Computed values

compound & symmetry & system & functional & remark & substitution energy E_sub [eV] \\
\hline
Cd4S3Te & Pm, monoclinic & Tl-on-Cd substitution (Tl_Cd) (site 2 of 4), 1/16 substitution & PET-OMat-S (machine-learned potential) & - & 1.1 \\
barium palladium germanide (BaPd6Ge4) & P-6m2, hexagonal & Sn-on-Ge substitution (Sn_Ge) (9-fold site), 1/12 substitution & optB88-vdW & doubtful: it includes the strain energy of another functional's geometry & 0.3 \\
rubidium palladium oxide (Rb2PdO2) & Cmc2_1, orthorhombic & Ba-on-Rb substitution (Ba_Rb) (4-fold site), 1/12 substitution & SCAN & doubtful: it includes the strain energy of another functional's geometry & -0.8 \\
Ca-Cu-Ga compound Ca2Cu3Ga2 & C2/m, monoclinic & Li-on-Ga substitution (Li_Ga), 1/8 substitution & PBEsol & - & 1.0 \\
NaCl-type gallium telluride & - & B-on-Te substitution (B_Te), 1/16 substitution & r2SCAN+D3(BJ)-ATM+SOC & doubtful: it includes the strain energy of another functional's geometry & 2.7 \\
YCaO2Cl & C2/m, monoclinic & I-on-Cl substitution (I_Cl), 1/6 substitution & HSE06 & - & 1.2 \\
MnFePt2Ni4 & C2/m & Al substituting for Fe, 1 in 4 & r2SCAN & - & -1.3 \\
Fr2KAlCl6 & Fm-3m & Sr substituting for K, 1 in 4 & PBEsol & doubtful & 0.8 \\
Ta-Nb-Al compound TaNb3Al12 & P2/m, monoclinic & Ge-on-Al substitution (Ge_Al) (site 1 of 6), 1/24 substitution & PBEsol & - & 0.5 \\
zirconium tantalum tungsten carbide (Zr3TaWC5) & R3m, rhombohedral & vanadium-on-Zr substitution (site 3 of 3), 1/12 substitution & MACE-MPA-0 (machine-learned potential) & doubtful: the result may have an error that comes from the set-up or the analysis & 1.5 \\
Pb7S3Se3Te & P1, triclinic & Bi-on-Pb substitution (Bi_Pb) (site 2 of 7), 1/14 substitution & r2SCAN+SOC & doubtful: it includes the strain energy of another functional's geometry & 0.9 \\
cadmium diarsenide & I4_122, tetragonal & Au-on-Cd substitution (Au_Cd), 1/8 substitution & PBEsol & - & 0.9 \\
Ga2InTeSe2 & P3m1, trigonal & S-on-Te substitution (S_Te) (site 2 of 2), 1/8 substitution & TM & doubtful: it includes the strain energy of another functional's geometry & -0.6 \\
NiAu7 & Fm-3m & Pt substituting for Au (next to 10 Au and 2 Ni), 1 in 28 & r2SCAN & - & 0.0 \\
Si3C2Sn & P3m1, trigonal & P-on-C substitution (P_C) (site 2 of 4), 1/12 substitution & HSE06 & doubtful: it includes the strain energy of another functional's geometry & -1.2 \\
yttrium zinc nickel germanide (YZnNiGe2) & I-4m2, tetragonal & La-on-Y substitution (La_Y), 1/5 substitution & r2SCAN & - & -0.1 \\
BaSrRhGe & R3m & Ca substituting for Sr, 1 in 7 & SG4 & - & 0.0 \\
AlHf3CN & P-3m1, trigonal & Si-on-C substitution (Si_C), 1/8 substitution & SG4 & doubtful: it includes the strain energy of another functional's geometry & 3.6 \\
YSc4AlN6 & Cm & Se substituting for N (next to 1 Al, 3 Sc and 2 Y), 1 in 12 & PET-MAD-S 1.6+D3(BJ) (machine-learned potential) & - & 3.1 \\
Zr-Ta compound ZrTa2 & P6_3/mmc, hexagonal & Hf-on-Ta substitution (Hf_Ta) (6-fold site), 1/24 substitution & PBEsol & - & 0.5 \\
Fe-Rh-Ni compound Fe4RhNi3 & Pmma, orthorhombic & Ir-on-Rh substitution (Ir_Rh), 1/4 substitution & PET-OMat-S (machine-learned potential) & - & 0.0 \\
strontium palladium bismuth antimonide (Sr3Pd4Bi2Sb2) & P-3m1, trigonal & Pb-on-Bi substitution (Pb_Bi), 1/8 substitution & r2SCAN+rVV10 & - & 0.0 \\
scandium gallium aluminum nitride (Sc2GaAl3N6) & P4mm, tetragonal & In-on-Al substitution (In_Al) (site 3 of 3), 1/12 substitution & OFR2 & doubtful: it includes the strain energy of another functional's geometry & 3.1 \\
Ti-Sn compound Ti3Sn & I4/mmm, tetragonal & Mg-on-Ti substitution (Mg_Ti) (site 1 of 2), 1/27 substitution & HSE06 & - & 0.2 \\